First-principles data

## OH-terminated α-cristobalite SiO2(101) bearing 4.9 single Si–OH groups per square nanometer, C atom (in C6H16HfN2O; bonded to 3 H and N; one of 2 alike) of the adsorbed product of the step O-Hf(NEtMe)3* + O → O-HfO(NEtMe)2* + NEtMe (earlier: Hf(NEtMe)4 binds at O-H and loses NEtMe as HNEtMe), coverage 0.61 per nm²
HSE06 ΔSCF on r2SCAN+rVV10 geometries results
remark: its lab check passed, but had no case like this; the product may have lower forms
BE(C 1s) relative to E_vac of the surface prior to adsorption (single-line experimental calibration): 291.25 eV

## hydroxylated m-HfO2(001) at a bridging OH coverage of 7.6 nm⁻², C atom (in CHO2; bonded to H and 2 O) of reacted HCOOH (split into CHO2 (on Hf) and H (on O)), coverage 0.95 per nm²
r2SCAN ΔSCF on r2SCAN+rVV10 geometries results
remark: its lab check passed, but had no case like this; other products may be lower; less sure, as electrons probably drifted into a level that the hole pulls down
BE(C 1s) relative to E_vac of the surface prior to adsorption (single-line experimental calibration): 293.66 eV